Simulation summary

gaseous TiCl(NMe2), name: chloro(dimethylamido)titanium
functional: r2SCAN-D4//ωB97X-D3(BJ)
remark: not checked against measurements
vertical ionization energy: 6.82 eV
adiabatic ionization energy: 6.66 eV
vertical electron affinity: 0.46 eV

gaseous CuCl(OH), name: chloro(hydroxo)copper
functional: CCSD(T)//ωB97X-D3(BJ)
remark: not checked against measurements
vertical ionization energy: 10.81 eV
vertical electron affinity: 3.47 eV
adiabatic electron affinity: 3.52 eV
anion vertical detachment energy: 3.76 eV